Pt4Se3Br2 in I-4m2, no. 119 | DFT-HSE06 | theoretical band gap: 1.37 eV